First-principles data

ZrO2(-111) (monoclinic, clean surface), surface O atom (bonded to 2 Zr, and to Hf of the adsorbate; 0.1 Å above the adsorbate-free surface's top heavy atom) beside intact adsorbed HfI4, surface coverage 0.75 nm⁻²
functional: r²SCAN+rVV10
shortest bond length O-Zr: 2.20 Å
longest bond length O-Zr: 2.22 Å
bond length O-Hf (to the adsorbate): 1.97 Å